We ran DFT (PBEsol) on wurtzite AlN with Mg on 8.33% of the cation sites and Hf on 8.33% of the cation sites ((0001) film at 0% biaxial strain, one quasi-random Al40Mg4Hf4N48 cell) (remark: the same calculation in r2SCAN+rVV10 missed its lab check) and found that its optical dielectric constant normal to the c-axis is 4.88 and its extraordinary component of the high-frequency dielectric tensor, E ∥ c is 5.19.
When the gas-phase dissociation BH(NMe2)2⁺ → BH(NMe2)⁺ + NMe2 is calculated with ωB97M-V//ωB97X-D3(BJ) (remark: not checked against measurements), the ΔE of dissociation at 0 K is 3.39 eV.
When the reaction N-H* + Zr(NMe2)4 → N-Zr(NMe2)3* + HNMe2 (Zr(NMe2)4 = tetrakis(dimethylamido)zirconium) on amorphous Si3N4 with 4.3 NH2 and 4.3 NH per nm² (1.16 nm² cell, gas at 10 Pa) is calculated with transition-state theory on optB88-vdW//r2SCAN+rVV10 (remark: r2SCAN+rVV10 missed its lab check on sticking probabilities; crowded by its periodic images; its edge-sharing tetrahedra may be unusually reactive; one patch of a glass that a learned potential made; the slab has a lower form), the Arrhenius activation energy referenced to the adsorbed state at 250 °C is 0.30 eV, the log10 of the rate constant from the adsorbed state in s⁻¹ at 250 °C is 7.6 and the log10 of the fraction of impinging molecules that react at 250 °C is -1.5.
We ran HSE06-D3(BJ)//r2SCAN+rVV10 on the reaction O-H* + GaMe3 → O-GaMe2* + CH4 (first ligand exchange) on hydroxylated monoclinic ZrO2(-111), with 2.3 terminal OH, 2.3 bridging OH and 2.3 H2O per nm² (A = 1.33 nm² per surface cell) (remark: not checked against measurements; other bonds change too) and found that its adsorption energy of the reactant before it reacts (negative values mean binding) is -1.15 eV.
When Zr5AlPb3 in P6_3/mcm, no. 193 (cell and coordinates from the r²SCAN meta-GGA) is calculated with PBEsol + Boltzmann transport with a constant mean free path (remark: not checked against measurements), the transverse orbital magnetoresistance Δρ/ρ at Bλ = 100 T nm (averaged over three axes) is 4.8 %, the transverse orbital magnetoresistance Δρ/ρ at Bλ = 1000 T nm (averaged over three axes) is 90 %, the longitudinal orbital magnetoresistance Δρ/ρ at Bℓ = 100 T nm, averaged over three axes is 2.2 % and the longitudinal orbital magnetoresistance Δρ/ρ at Bℓ = 1000 T nm, averaged over three axes is 30 %.
When AlMe2Cl adsorbed on fluorinated rutile TiO2(110), with 5.2 terminal F and 5.2 bridging F per nm² (adsorbed without dissociation, 0.87/nm²) is calculated with r2SCAN+rVV10 (remark: not checked against measurements; the gap nearly closes, so it's sensitive to the cell and method; depends on the slab's thickness; the surface is metastable, as it has a lower form; at best metastable, as a reacted form is lower in r2SCAN+rVV10), the adsorption energy referenced to ½ [Me2AlCl]2 is -0.44 eV.
When Zn-site Mg (MgZn) in sphalerite zinc selenide (N_defect = 1E+20 cm-3, zero defect charge) is calculated with PBEsol (partly with r2SCAN force constants) + T-matrix and Boltzmann transport (remark: the same calculation in r2SCAN missed its lab check), the ⟨τph-def⁻¹⟩ at 0.5 THz is 0.020 ns⁻¹, the ⟨τph-def⁻¹⟩ at 1 THz is 0.39 ns⁻¹, the ⟨τph-def⁻¹⟩ at 1.5 THz is 4.8 ns⁻¹, the ⟨τph-def⁻¹⟩ at 2 THz is 12 ns⁻¹ and the ⟨τph-def⁻¹⟩ at 3 THz is 9.0 ns⁻¹.
When an O atom (bonded to 1 In, 1 Ga and 2 Zn; 3.41 Å from the defect) at interstitial H (charge +1; as a hydroxyl; nearest metals Zn at 2.4 Å, Ga at 2.5 Å, Zn at 2.7 Å, Zn at 3.3 Å and Zn at 3.3 Å) in low-density a-InGaZnO4 (ρ = 4.75 g/cm³) is calculated with DFT (r2SCAN) (remark: such values missed their lab check; a learned potential made the glass; includes a lasting rearrangement of the glass), the electric quadrupole coupling constant C_Q of the O-17 nucleus is -1.70 MHz and the EFG tensor asymmetry is 0.87.